Simulation summary

scandium iron chloride ScFeCl₆, nanosheet by DFT-PBEsol (remark: doubtful: it includes the strain energy of another functional's geometry) => formation energy -1.47 eV/atom
Bi2O2S [Fmmm] by DFT-PBEsol => lattice constant a 5.400 Å, lattice constant b 5.408 Å, lattice constant c 11.90 Å